Computed values

Calculations on the (001) surface of Ba2Nb5O9 in P4/mmm with RPBE (remark: on the BaO side of (001), next to Ba and O) yield a RPBE energy barrier for dissociative chemisorption of H2(g) of 0.458 eV, a RPBE transition-state energy for H2 dissociation of 0.46 eV and an E_ads(dissociated H2, adjacent fragments, RPBE) of 0.44 eV.

Calculations on the (130) surface of ThAl4C4 in I4/m with RPBE (remark: on (130), next to C and Th) yield a RPBE energy barrier for dissociative chemisorption of H2(g) of 0.347 eV, a RPBE transition-state energy for H2 dissociation of 0.35 eV and an E_ads(dissociated H2, adjacent fragments, RPBE) of -0.50 eV.

Calculations on the Ag2HgSnSe3S(0 1 0) surface in Cm with RPBE (remark: on (010), next to Hg and Se) yield a RPBE energy barrier for dissociative chemisorption of H2(g) of 1.145 eV, a RPBE transition-state energy for H2 dissociation of 1.14 eV and an E_ads(dissociated H2, adjacent fragments, RPBE) of 0.75 eV.

With RPBE, we obtain for the MnP-type nickel monosilicide(1 1 1) surface (remark: on (111), with the saddle 0.12 eV below the gas) a RPBE energy barrier for dissociative chemisorption of H2(g) of 0.00 eV.

Calculations on the TiRuAs(1 1 0) surface in Ima2 with RPBE (remark: on (110), next to Ru and Ti) yield a RPBE energy barrier for dissociative chemisorption of H2(g) of 0.08 eV and an E_ads(dissociated H2, adjacent fragments, RPBE) of -0.39 eV.

Calculations on the Ni9O10(1 0 -3) surface in P-1 with RPBE (remark: on (10−3), next to Ni and O) yield a RPBE energy barrier for dissociative chemisorption of H2(g) of 0.58 eV, a RPBE transition-state energy for H2 dissociation of 0.58 eV and an E_ads(dissociated H2, adjacent fragments, RPBE) of -0.11 eV.

Calculations on the Ni6CuAl(1 1 2) surface in P4/mmm with RPBE (remark: on (112), nearest to Ni) yield a RPBE energy barrier for dissociative chemisorption of H2(g) of 0.12 eV.

With RPBE, we obtain for the (100) surface of MgNi3C in Pm-3m (remark: on the MgNi side of (100), nearest to Ni) a RPBE energy barrier for dissociative chemisorption of H2(g) of 0.19 eV and a RPBE transition-state energy for H2 dissociation of 0.19 eV.